Ba₂ScNaO₄ (P4/mmm) / MACE-MPA-0 (machine-learned potential) / lowest Γ-point phonon frequency excluding acoustic modes (imaginary reported as negative) 63.07 cm-1